Computed values

Q: What does DFT (r2SCAN) give for V_N at the coherent (111) twin boundary (twin plane on a cation layer) in TiN (space group Fm-3m) (remark: not checked against measurements)?
A: The segregation energy (on the site nearest the fault plane, negative if bound) is -0.093 eV.

Q: What does r2SCAN+rVV10 give for an isolated Rh atom on unsupported graphene with a carbon divacancy (at its adsorption site) (remark: this method missed its lab check)?
A: The distance from the sheet's mid-plane is 0.78 Å.

Task: estimate the ωB97X-D3(BJ) result for gaseous TeCl(NMe2) (name: chloro(dimethylamido)tellurium).
Answer: Te-Cl distance 2.359 Å, Te-N distance 1.960 Å and Cl-Te-N angle 100 degrees

Task: estimate the rev-vdW-DF2//r2SCAN+rVV10 result for the reaction [C4H4S]* + Mo(CO)6 → [C4H4S]Mo(CO)5* + CO at a full inhibitor layer of thiophene (bound by thiophene → C4H4S*; 2.7 per nm²) on clean (110) surface of tungsten (lateral cell area: 1.48 nm²) (remark: not checked against measurements; the top may be a constrained point on the way into the layer).
Answer: transition-state energy (relative to the separated reactants) 0.32 eV

Task: estimate the ωB97M-V//ωB97X-D3(BJ) result for gaseous InCl(OCH2CF3) (name: chloro(2,2,2-trifluoroethoxo)indium) (remark: not checked against measurements).
Answer: adiabatic ionization energy 7.66 eV

Task: estimate the hybrid DFT (HSE06) result for V_O defect in the interface region of a-ZrO2 on a-Al2O3 (site with 3 Al and 1 Zr neighbors in amorphous Al2O3, 2.0 Å away from interface 2) (remark: one site in one model; includes a wider rearrangement of the stack; not converged with the cell's size; a lower structure may be missing; this method missed its lab check; includes rebonding).
Answer: mass-weighted displacement ΔQ between the charge states (+2/0) 18.4 amu^½ Å

Task: estimate the r2SCAN+rVV10 result for one CO2 molecule in amorphous SiOCN with 11% H (modelled as Si40O40N18C10H14) (at one cell's bottleneck, in a ring of 8 Si, 1 C, 2 N and 5 O atoms, centred 2.17 Å from the nearest atom of the undisturbed glass, closest contact C to H 2.35 Å, at the transition state) (remark: the glass is a bond-switching model; for the intact gas, which may also react with the glass).
Answer: harmonic wavenumber of the guest with the glass held still (highest mode) 2400 cm-1, harmonic wavenumber of the guest with the glass held still (2nd highest mode) 1340 cm-1, harmonic wavenumber of the guest with the glass held still (3rd highest mode) 630 cm-1, harmonic wavenumber of the guest with the glass held still (4th highest mode) 610 cm-1, harmonic wavenumber of the guest with the glass held still (5th highest mode) 200 cm-1 and harmonic wavenumber of the guest with the glass held still (6th highest mode) 180 cm-1

Q: What does rev-vdW-DF2 give for the band of the symmetric C-H stretch of CH3 bonded to Si (one mode per cell) at the reacting site after the step SiH3CH3(g) → SiH2CH3* + H* (at an adatom and the nearest rest atom (bare Si and bare Si)) on clean Si(111)-2×2 with adatoms (1.5 nm² cell) (remark: the product may have lower forms)?
A: The mean length of the stretching bonds is 1.102 Å.

Task: estimate the r2SCAN + T-matrix and Boltzmann transport result for Ge on In's site in bixbyite In2O3 (space group Ia-3) (S6-symmetric In site, charge +1, no free-carrier scattering) (remark: this method missed its lab check on dopants that give free carriers; the defect's scattering is probably a little low).
Answer: lattice thermal conductivity at 300 K (1e17 defects/cm³) 13.4 W/(m K), lattice thermal conductivity at 300 K (1e18 defects/cm³) 13.4 W/(m K), lattice thermal conductivity at 300 K (1e19 defects/cm³) 13.4 W/(m K), lattice thermal conductivity at 300 K (1e20 defects/cm³) 12.8 W/(m K) and lattice thermal conductivity at 300 K (1e21 defects/cm³) 10.0 W/(m K)

Q: What does r2SCAN+rVV10 give for the reaction Ru(cymene)(chd) → Ru(cymene)* + chd* (Ru(cymene)(chd) = (1,3-cyclohexadiene)(p-cymene)ruthenium) on bare Ru(0001) (1.01 nm² cell) (remark: this method missed its lab check on barriers; a higher saddle may lie on the way; crowded by its periodic images; the adsorbed molecule has a nearly broken bond)?
A: The activation barrier (from the adsorbed state) is 0.56 eV.

Task: estimate the r2SCAN+rVV10 result for a polar tetragonal (P4mm) BaTiO3(001) slab between the (001) faces of two short-circuited vanadium electrodes (16 cation planes thick, ending in TiO2 below and BaO above, bcc V strained to fit the film, abrupt single-domain model, polarized away from the top interface, reached by spontaneous reversal from the opposite polarity) (remark: not checked against measurements; the electrode is strained by up to 5.9%; carriers spilled into the film in r2SCAN+rVV10, so barriers and fields reflect a pinned band edge, not the interface).
Answer: out-of-plane zero-field polarization of the structure in the film's middle 36.5 μC/cm² and electric displacement field in the film's middle 37.1 μC/cm²

Task: estimate the r2SCAN+rVV10 result for one Au atom on free-standing monolayer 1H-MoSe2 with one Mo vacancy (remark: not checked against measurements; leaving the opening costs more).
Answer: barrier to pass through the sheet from where it lands 0.01 eV

Task: estimate the DD-PBE0 on HSE06 geometries result for nitrogen substituting for oxygen adjacent to nitrogen substituting for oxygen in InGaZnO4 (space group P2/m) (Ga and Zn ordered in rows, charge +3, spin 1/2, on the O site with 2 Ga and 2 Zn at a mean 1.99 Å and the O site with 1 Ga and 3 In at a mean 2.15 Å, about Cs symmetry, nucleus: In with 5 O at 2.09 to 2.19 Å, 2.96 Å from the atom with the most spin, mean of 2 alike).
Answer: quadrupole coupling eQVzz/h of ¹¹⁵In 255 MHz and net spin on the atom (in its Voronoi cell) 0.005 electrons

Task: estimate the ωB97M-V//ωB97X-D3(BJ) result for the gas-phase dissociative ionization e⁻ + Rh(C5Me5) → Rh⁺ + C5Me5 + 2 e⁻ (remark: not checked against measurements; an atom's spin-orbit lowering may be too small).
Answer: thermochemical threshold energy at 0 K 10.16 eV

Task: estimate the r2SCAN-D4//ωB97X-D3(BJ) result for the gas-phase fragmentation of CF3CF=CH2 into CF3CFCH and atomic hydrogen (parent molecule: 2,3,3,3-tetrafluoropropene) (remark: not checked against measurements).
Answer: bond dissociation energy at 0 K 4.71 eV

Task: estimate the a collision-limit estimate on CCSD(T)//PBE0-D3(BJ) with Lindemann falloff result for the gas-phase reaction TaCl5 → TaCl4 + Cl (remark: not checked against measurements).
Answer: log10 of an upper bound on the rate constant in s⁻¹ (300 °C, in 100 Pa of N2) -14.1

Task: estimate the r2SCAN+rVV10 result for wurtzite AlN co-doped with Mg (16.7% of cation sites) and Ta (8.33% of cation sites) ((0001) film, biaxial strain ε = -2%, one Al36Mg8Ta4N48 quasirandom cell, no domain walls) (remark: not checked against measurements).
Answer: elastic constant C11 369 GPa, elastic constant C12 158 GPa, elastic constant C13 116 GPa, elastic constant C33 341 GPa and elastic constant C44 94 GPa

Task: estimate the ωB97M-V/SMD//B3LYP-D4 with no outer waters result for aqueous [Al(SO4)2(H2O)4]⁻ (octahedral, singlet, ligand bound by 2 sulfuryl O; ligand, in any protonation state: sulfate).
Answer: intrinsic atomic orbital charge on Al 1.45 e, mean intrinsic atomic orbital charge per SO4 ligand -1.50 e, mean intrinsic atomic orbital charge per water ligand 0.14 e and intrinsic atomic orbital charge on the most positive H 0.443 e

Task: estimate the hybrid DFT (HSE06) result for Al on Si's site next to C on Si's site in α-quartz SiO2 (space group P3221) (charge 0, spin 1/2, about C1 symmetry, nucleus: C with 3 O at 1.24 to 1.30 Å, part of the defect, 2.52 Å from the atom with the most spin).
Answer: isotropic ¹³C hyperfine coupling a -0.08 MHz, axial ¹³C hyperfine coupling b (A∥ = a + 2b) 0.97 MHz and net spin on the atom (in its Voronoi cell) -0.002 electrons

Q: What does RPBE give for the asymmetric 104° (2 -3 5)/(-1 0 -1) GB in MnP-type NiSi with interstitial C (position 76 in the MLIP stability order of 147 sites (most stable = 1), coverage of 0.79 solute atoms per nm²) (remark: not checked against measurements; may depend on the cell's size)?
A: The segregation energy from its most stable site in bulk NiSi (negative if bound) is -0.15 eV.

Task: estimate the a collision-limit estimate on r2SCAN-D4//PBE0-D3(BJ) result for the gas-phase reaction HfEt3 → HfEt2 + Et (remark: not checked against measurements).
Answer: log10 of an upper bound on the high-pressure rate constant in s⁻¹ (200 °C) -11.1, log10 of an upper bound on the high-pressure rate constant in s⁻¹ (300 °C) -5.8 and log10 of an upper bound on the high-pressure rate constant in s⁻¹ (400 °C) -2.1

Q: What does r2SCAN+rVV10 give for a rutile TiO2 supercell (8 formula units) with 4 Al and 4 Sb substituting for Ti atoms (minimum-energy configuration among those sampled, fully optimized, P-421m symmetry, axes as in undistorted rutile, ordered a ≤ b) (remark: this method missed its lab check; undoped rutile TiO2 comes out much too soft)?
A: The soft-mode frequency along a is 252 cm-1, the soft-mode frequency along b is 252 cm-1, the soft-mode frequency along c is 520 cm-1, the soft-mode share of the ionic permittivity along a is 0.11, the soft-mode share of the ionic permittivity along b is 0.11 and the soft-mode share of the ionic permittivity along c is 0.90.

Task: estimate the rev-vdW-DF2 result for B in place of one Co atom 1.9 Å below the Co/Si-terminated CoSi2(110) surface (remark: this method missed its lab check on pure metals).
Answer: substitution energy (B taken from gaseous BH3 minus 3/2 H2, Co returned to ferromagnetic solid Co) 0.34 eV and segregation energy (from the like site 3.8 Å deep, negative if this site is favored) -0.27 eV

Q: What does scalar-relativistic CCSD(T) give for the iron–zirconium neutral-atom pair in isolation (lowest electronic state found, relative to the separated-atom limit) (remark: not checked against measurements)?
A: The interaction energy (0.8 Å apart) is 289.9 eV, the interaction energy (0.9 Å apart) is 163.6 eV, the interaction energy (1 Å apart) is 94.16 eV and the interaction energy (1.1 Å apart) is 54.03 eV.

Q: What does DD-PBE0 on HSE06 geometries give for phosphorus substituting for aluminum in α-Al2O3 (defect charge -3, electron spin 1/2, point symmetry ~C1) (remark: this charge is never the stable one)?
A: The net spin on all the Al atoms is 0.06 electrons, the net spin on all the O atoms is 0.35 electrons and the net spin on all the P atoms is 0.58 electrons.

Q: What does harmonic transition-state theory on RPBE//rev-vdW-DF2 give for CH3CHC* -> CH2CHC* + H* on δ-Ni2Si(100) with Ni termination, in the b < a < c setting?
A: The log10 of the forward rate constant in s⁻¹ (200 °C) is 1.4, the log10 of the forward rate constant in s⁻¹ (300 °C) is 3.3, the log10 of the forward rate constant in s⁻¹ (400 °C) is 4.7 and the log10 of the backward rate constant in s⁻¹ (300 °C, per site at unit coverages) is 6.5.

Task: estimate the DFT (r2SCAN) result for InP:Se (F-43m, N_Se = 3.1×10²⁰ cm⁻³, 1.56% of P sites) (ordered neutral dopants, r2SCAN+rVV10 lattice parameters of the pristine host, spin-orbit coupling neglected) (remark: the same calculation in HSE06 missed its lab check).
Answer: theoretical change in the band gap (undoped host with as many electrons in jellium) -0.005 eV

Task: estimate the unimolecular rate theory on r2SCAN-D4//PBE0-D3(BJ) result for gaseous AlH2(CH3O) (10 Pa diluted in 100 Pa N2) (remark: the same calculation in ωB97M-V missed its lab check on main-group rates).
Answer: log10 of the total one-step unimolecular decomposition rate in s⁻¹ (100 °C) -15.9, log10 of the total one-step unimolecular decomposition rate in s⁻¹ (200 °C) -9.3, log10 of the total one-step unimolecular decomposition rate in s⁻¹ (300 °C) -5.2, log10 of the total one-step unimolecular decomposition rate in s⁻¹ (400 °C) -2.4 and temperature at which the total one-step unimolecular decomposition rate reaches 0.01 s⁻¹ 420 °C

Q: What does DFT (r2SCAN) give for interstitial Zn in amorphous AlN (in the +1 charge state, mean over the most stable site of each cell) (remark: this method missed its lab check; a learned potential made the glass)?
A: The distance from Zn to its nearest atom is 1.90 Å.

Task: estimate the scalar-relativistic r2SCAN result for the krypton–antimony neutral-atom pair in isolation (lowest electronic state found, relative to the separated-atom limit) (remark: not checked against measurements).
Answer: interaction energy (0.7 Å apart) 930.1 eV, interaction energy (0.8 Å apart) 567.6 eV, interaction energy (0.9 Å apart) 353.0 eV, interaction energy (1 Å apart) 228.0 eV, interaction energy (1.1 Å apart) 152.6 eV and interaction energy (1.2 Å apart) 104.7 eV

Task: estimate the DFT (r2SCAN) result for boron substituting for gallium adjacent to zinc substituting for gallium in wurtzite GaN (space group P63mc) (charge -1, C1 symmetry, local vibrational mode: the 7th highest of 8, in a phonon gap) (remark: its lab check passed, but had no case like this).
Answer: isotope shift of the harmonic wavenumber (¹⁰B in place of ¹¹B at the defect's B) 4.3 cm-1

Q: What does ωB97M-V//ωB97X-D3(BJ) give for the gas-phase dissociative electron attachment e⁻ + Cu(OMe)2 → Cu(OMe) + OCH3⁻ (remark: not checked against measurements; the double hybrid and the other functionals disagree)?
A: The thermochemical threshold energy at 0 K is 1.00 eV.